Calculated properties

Compound & Symmetry & System & Method & Remark & Result \\
\hline
gaseous AlH2(NEt2) & - & name: (diethylamido)dihydridoaluminium & binary-encounter-Bethe (BEB) theory on Hartree-Fock orbitals with an ωB97M-V threshold & not checked against measurements & electron-impact TICS at 70 eV 16.6 Å²; electron-impact TICS at 100 eV 16.1 Å²; electron-impact TICS at 200 eV 12.6 Å²; electron-impact TICS at 500 eV 7.27 Å²; electron-impact TICS at 1000 eV 4.38 Å² \\
2H-aluminium nitride & - & N_i, charge +2, spin 1/2, about C1 symmetry, nucleus: N with 1 N at 1.19 Å and 1 Al at 1.93 Å, part of the defect and with the most spin & DD-PBE0 on HSE06 geometries & - & isotropic part of the nitrogen-14 hyperfine tensor 20.0 MHz; ¹⁴N dipolar HFCC A_dip (A∥ = A_iso + 2A_dip) 32.3 MHz; ¹⁴N nuclear quadrupole coupling constant 4.42 MHz; local spin population from Voronoi analysis 0.571 electrons \\
MoSi2 & I4/mmm & (100) surface, C11b structure, 16.0 Å slab, with a stepped cut in a cell of 3.20 × 15.63 Å, for the outermost Mo atom & DFT-r2SCAN & - & partial charge from Bader analysis 0.10 e; minimum Mo-Si distance 2.507 Å \\
tetragonal polymorph of HfO2 (P42/nmc) with 12.5% of its cation sites taken by Lu and 12.5% by Nb & - & cell and ions relaxed to zero stress, single Hf24Lu4Nb4O64 SQS cell & DFT-PBEsol & not checked against measurements & calculated band gap (counting any defect levels) 3.12 eV \\
decomposition of chemisorbed or physisorbed AlClI3 to surface-bound AlClI2 and I on Al/Ni-terminated NiAl(110) & - & - & optB88-vdW//rev-vdW-DF2 & this method puts whole depositions too far uphill; an adsorbate has partly split; a pose with a barely broken bond is lower & reaction energy at infinite separation of the adsorbed species -0.13 eV \\
otherwise passivated Si(001)-(2×1):Cl surface & - & reaction Al(CH3)3(g) → Al(CH3)2* + CH3* (dissociative adsorption) at the two atoms of one dimer (bare Si and bare Si), lateral cell size 2.36 nm² & RPBE//r²SCAN+rVV10 & not checked against measurements & reaction energy relative to the separated reactants -1.72 eV \\
gaseous MoCl5(NMe3)⁺ & - & triplet, in loosely held pieces, cation of: pentachloro(trimethylamine)molybdenum & ωB97X-D3(BJ) & - & shortest Mo–Cl distance 2.144 Å; Mo-N internuclear distance 4.105 Å \\
reaction Ta((CH3)3CN)* → Ta(CH3C(CH2)(CH3)N)* + H* on N-terminated ε-TaN(10-11) & - & - & optB88-vdW//rev-vdW-DF2 & this method puts whole depositions too far uphill & reaction energy at infinite separation of the adsorbed species -0.91 eV \\
Re at the Σ13 (510) symmetric tilt grain boundary about [001] in bcc Mo & - & solute coverage of one atom per 0.76 nm² & RPBE & only its sign in r2SCAN was checked against measurements & Rice-Wang change in cleavage work per impurity atom (negative when embrittling), impurity left in place on cleavage 0.21 eV \\
methylated a-SiO2 slab modeling SiOCH, bearing 2.8 Si-CH3 groups and 1.4 OH groups per nm² & - & reaction O-[C3H9Si]* + Ta(NtBu)(NMe2)3 → O-Ta(NtBu)(NMe2)2* + [C3H9Si]NMe2 (Ta(NtBu)(NMe2)3 = (tert-butylimido)tris(dimethylamido)tantalum) at a full inhibitor layer of (dimethylamino)trimethylsilane (bound by SiMe3(NMe2) + H* → SiC3H9* + C2H7N; 0.7 per nm²), A = 1.45 nm², P = 10 Pa & transition-state theory on ωB97M-V//r²SCAN+rVV10 & not checked against measurements; from a constrained structure, not a true saddle; one patch of a glass that a learned potential made; the slab may have a lower form; with estimated vibrations & log10(k/s⁻¹) from the adsorbed state at 250 °C -3.2 \\
gas-phase dissociative ionization e⁻ + CHF=CF → CHF + CF⁺ + 2 e⁻ & - & parent molecule: 1,2-difluorovinyl radical & r²SCAN-D4//ωB97X-D3(BJ) & not checked against measurements & thermochemical threshold at 0 K 14.22 eV \\
amorphous indium gallium zinc oxide with an atomic ratio of In:Ga:Zn = 4:2:3 & - & Zn atom (bonded to 4 O; 3.63 Å from the defect) at interstitial H (charge -1; as H on metal; nearest metals Zn at 1.7 Å, In at 2.0 Å, Zn at 2.4 Å, Ga at 3.2 Å and In at 3.2 Å) & DFT-r2SCAN & not checked against measurements; a learned potential made the glass; usually not the lowest form at this charge; without the cell's charged background, about 0.2 eV higher per unit of positive charge; with the core hole its sign may differ & ΔEB(Zn 1s, initial state) with respect to the pristine-film Zn average -0.45 eV; Zn 1s binding energy shift in the initial-state approximation, relative to the same atom without the defect -0.25 eV \\
amorphous indium gallium zinc oxide with an atomic ratio of In:Ga:Zn = 3:1:2 & - & O atom (bonded to 2 In, 1 Ga and 1 Zn at 1.88 to 2.27 Å), no defects, quench #2 & HSE06 on r²SCAN geometries & such values missed their lab check; a learned potential made the glass; the sign means little, as η is near 1 & ¹⁷O quadrupolar coupling constant C_Q 2.28 MHz \\
a-Si3N4 with 4.3 NH2/nm² and 4.3 NH/nm² & - & HfCl4 adsorbed on a full inhibitor layer of dichlorodimethylsilane (bound by SiMe2Cl2 + H* → SiC2H6Cl* + HCl; 2.6 per nm²), less one molecule per cell,, slab cell with a surface area of 1.16 nm² & r²SCAN+rVV10 & not checked against measurements; one patch of a glass that a learned potential made; the slab has a lower form & non-dissociative adsorption energy (negative if bound) -1.68 eV \\
monoclinic InGaZnO4 (indium gallium zinc oxide) & #10 & Zn_Ga–Hf_In, Ga/Zn row ordering, q = 0, In site with 6 In–O bonds of 2.17–2.23 Å & DFT-r2SCAN & - & Bader charge on a single O atom at 3.6 Å from the defect centre -1.30 e; Bader charge on a single O atom at 4.0 Å from the defect centre -1.33 e; average partial charge from Bader analysis of 2 oxygen atoms 4.2 Å away from the defect center -1.30 e; average partial charge from Bader analysis of 2 zinc atoms 4.5 Å away from the defect center 1.34 e; Bader charge on a single O atom at 5.9 Å from the defect centre -1.31 e \\
an isolated pair of neutral C and Xe atoms & - & lowest electronic state found, relative to the separate atoms & scalar-relativistic CCSD(T) & not checked against measurements & interaction energy at a separation of 0.45 Å 946.3 eV; interaction energy at a separation of 0.5 Å 710.0 eV; interaction energy at a separation of 0.6 Å 412.0 eV; interaction energy at a separation of 0.7 Å 251.9 eV; interaction energy at a separation of 0.8 Å 163.2 eV; interaction energy at a separation of 0.9 Å 109.2 eV \\